First-principles data

| Crystal | Case | Theory | Remark | Result |
|---|---|---|---|---|
| β-Si3N4(0001) with 6.0 NH2 and 6.0 NH per nm² | C atom (in C6H18HfN3; bonded to 3 H and N; one of 2 alike) of the adsorbed product of the step N-Hf(NEtMe)3* + NH3 → N-Hf(NH2)(NEtMe)2* + HNEtMe (earlier: Hf(NEtMe)4 binds at N-H and loses NEtMe as HNEtMe), coverage 0.67 per nm² | PBEsol ΔSCF on r2SCAN+rVV10 geometries | not checked against measurements; the product may have lower forms | core-level shift of C 1s, referenced to C bonded to 3 H and N in isolated Hf(NEtMe)4, mean of 4 such atoms -1.56 eV |
| (101) face of alpha-cristobalite (SiO$_{2}$) bearing 4.9 NH$_{2}$ groups per square nanometer | C atom (in C6H18N3Zr; bonded to 3 H and N; one of 6 alike) of the adsorbed product of the step N-H* + Zr(NMe2)4 → N-Zr(NMe2)3* + HNMe2, adsorbate coverage of 0.61 per nm² | HSE06 ΔSCF on r2SCAN+rVV10 geometries | not checked against measurements; one of several forms of this termination; the surface is metastable, as it has a lower form; the product may have lower forms | ΔE$_{B}$(C 1s) referenced to the mean of 8 C atoms bonded to 3 H and N in gas-phase TDMAZ -1.16 eV |
| clean NiSi(010) slab (Miller indices referred to the Pnma cell with b shortest) | C atom (bonded to 3 H and B) of intact adsorbed BMe3, adsorbate coverage of 0.89 per nm² | RPBE ΔSCF on r2SCAN+rVV10 geometries | not checked against measurements; the thin slab distorts; the surface is metastable, as it has a lower form | core-level C 1s binding-energy shift (relative to C bonded to 3 H and B in gaseous BMe3, after adding the adsorbate-free surface's work function) -1.63 eV |
| bare Ta(110) | C atom (in C2H5N; bonded to 2 H and N, and to 2 Ta of the surface) of reacted SiMe2(NMe2)2 (split into C4H12NSi (on Ta), C2H5N (on Ta) and H (on Ta)), coverage 0.81 per nm² | PBEsol ΔSCF on r2SCAN+rVV10 geometries | not checked against measurements; other products may be lower | C 1s CLS (reference: C bonded to 3 H and N in gaseous BDMADMS, adsorbate-free surface WF added) -1.20 eV |
| SiO$_{2}$ on 4H-SiC(0001) and (000-1) | C atom (bonded to 1 B at 1.64 Å and 3 Si at 1.90 to 1.91 Å; bonded to the added B; 1.3 Å into the 4H-SiC from the interface at the Si face (0001) of 4H-SiC) at a Si dangling bond (backed by three C) with B in place of the Si (charge 0; 1.2 Å into the 4H-SiC from the interface at the Si face (0001) of 4H-SiC) in a stack | HSE06 ΔSCF | atoms' shifts narrowly missed their lab check; one small model of the interface | ΔBE (C 1s, same atom, with defect minus without) 0.24 eV |
| clean (110) surface of GaAs | C atom (in C2H6N; bonded to 3 H and N; one of 2 alike) of the adsorbed product of the step Hf(NMe2)4 → Hf(NMe2)3* + NMe2*, adsorbate coverage of 0.74 per nm² | r2SCAN ΔSCF on r2SCAN+rVV10 geometries | not checked against measurements; the product may have lower forms | C 1s CLS referenced to C bonded to 3 H and N in free Hf(NMe2)4, average of 8 like atoms -0.88 eV; initial-state effect on the C 1s CLBE shift, referenced to C bonded to 3 H and N in Hf(NMe2)4 vapor, mean over 8 such atoms 0.56 eV; final-state effect on the carbon 1s binding-energy shift relative to carbon bonded to 3 H and N in gas-phase Hf(NMe2)4, averaged over 8 such sites -1.44 eV |
| amorphous Al2O3 with 7.2 F per nm² | C atom (bonded to H, 2 C and Co; one of 5 alike) of intact adsorbed CoCp(CO)2, coverage 0.90 per nm² | PBEsol ΔSCF on r2SCAN+rVV10 geometries | not checked against measurements; one small patch, and a learned potential made the glass; the surface is metastable, as it has a lower form; a bond of the surface opens | core-level C 1s binding-energy shift (relative to C bonded to H, 2 C and Co in gaseous CoCp(CO)2) 0.16 eV |
| amorphous Ta$_{2}$O$_{5}$ surface with OH at an areal density of 4.7 nm⁻² | C atom (in C3H7AlO; bonded to 3 H and C; 1.6 Å above the adsorbate-free surface's top heavy atom) of the adsorbed product of the step O-H* + O-AlMe(OiPr)* → (O)2Al(OiPr)* + CH4 (earlier: AlMe2(OiPr) monomer binds at O-H and loses Me as CH4), adsorbate coverage of 0.79 per nm² | PBEsol ΔSCF on r2SCAN+rVV10 geometries | not checked against measurements; one small patch, and a learned potential made the glass; the surface is metastable, as it has a lower form; the product may have lower forms | C 1s core-level shift with respect to C bound to 3 H and one C in gas-phase dimethylaluminum isopropoxide (DMAI) -0.62 eV |
| (001) facet of monoclinic-phase HfO$_{2}$, fluorinated to 7.6 bridging F per nm² | C atom (bonded to 3 H and N; one of 2 alike) of intact adsorbed HNMe2, adsorbate coverage of 0.95 per nm² | HSE06 ΔSCF on r2SCAN+rVV10 geometries | not checked against measurements; one of several forms of this termination; the surface is metastable, as it has a lower form | ΔBE C 1s vs. HNMe2(g), C bonded to 3 H and N 0.10 eV |
| clean Mo(110) surface | C atom (bonded to 3 H and C) of intact adsorbed HNEtMe, adsorbate coverage of 0.89 per nm² | r2SCAN ΔSCF on r2SCAN+rVV10 geometries | not checked against measurements | core-level C 1s binding-energy shift (relative to C bonded to 3 H and C in gaseous HNEtMe, after adding the adsorbate-free surface's work function) -0.94 eV; initial-state part of the C 1s shift (relative to C bonded to 3 H and C in gaseous HNEtMe, after adding the adsorbate-free surface's work function) 1.47 eV; final-state (screening) part of the C 1s shift (relative to C bonded to 3 H and C in gaseous HNEtMe, after adding the adsorbate-free surface's work function) -2.41 eV |
| clean W(110) surface | C atom (bonded to H, 2 C and Ru, and to W of the surface) of intact adsorbed (2,4-dimethylpentadienyl)(ethylcyclopentadienyl)ruthenium, adsorbate coverage of 0.88 per nm² | PBEsol ΔSCF on r2SCAN+rVV10 geometries | not checked against measurements; partly dissociated, with a bond stretched by over 18% | core-level C 1s binding-energy shift (relative to C bonded to H, 2 C and Ru in gaseous Ru(EtCp)(dmpd), 1.43, 1.43 and 2.19 Å from its heavy neighbours, after adding the adsorbate-free surface's work function) -0.12 eV |
| unpassivated germanium (100) in the p(2×2) tilted-dimer structure | C atom (in C2H5; bonded to 2 H and C, and to Ge of the surface) of reacted AlEt3 (split into C4H10Al (on Ge) and C2H5 (on Ge)), adsorbate coverage of 0.78 per nm² | PBEsol ΔSCF on r2SCAN+rVV10 geometries | not checked against measurements; other products may be lower | core-level shift (CLS) of C 1s relative to carbon bonded to 2 H, one C and one Al in the free AlEt3 molecule -0.79 eV |